Simulation summary

- NaS4ScSn (P4122): r2SCAN formation enthalpy -1.29 eV atom⁻¹